Task: estimate the AM05 result for the (100) surface plane of BiLa2 [No. 139] (9.3 Å film).
Answer: density of electronic states g(E) within roughly 0.2 eV on either side of the Fermi level 1.364 states/eV per atom

Q: What does vdW-DF-cx give for Ti [Fm-3m]?
A: The density of electronic states g(E) within roughly 0.2 eV on either side of the Fermi level is 1.743 states/eV per atom and the average band velocity magnitude at EF is 3.367 10⁵ m/s.

Q: What does PBEsol give for the (100) surface plane of Ge2HfPt [No. 31] (7.7 Å film)?
A: The density of electronic states g(E) within roughly 0.2 eV on either side of the Fermi level is 0.634 states/eV per atom.

Task: estimate the PBE+D3(BJ) result for an ultrathin sheet of NbSeTe [No. 186] (5 layers).
Answer: density of electronic states g(E) within roughly 0.2 eV on either side of the Fermi level 1.006 states/eV per atom

Task: estimate the revPBE result for NiPdSi2 [No. 31] (remark: doubtful).
Answer: density of electronic states g(E) within roughly 0.2 eV on either side of the Fermi level 0.248 states/eV per atom

Task: estimate the r2SCAN result for C49 Si2Zr.
Answer: density of electronic states g(E) within roughly 0.2 eV on either side of the Fermi level 0.210 states/eV per atom

Q: What does vdW-DF-cx give for an ultrathin sheet of MoReS4 [No. 8] (1 layer)?
A: The density of electronic states g(E) within roughly 0.2 eV on either side of the Fermi level is 0.505 states/eV per atom.

Q: What does PBEsol give for a (10-10) film of PtCuSn2 (about 11 Å thick)?
A: The density of electronic states g(E) within roughly 0.2 eV on either side of the Fermi level is 0.466 states/eV per atom.